Calculated properties

Calculations on PtAsP (space group No. 198) with r²SCAN yield a ΔEf of -0.68 eV/atom.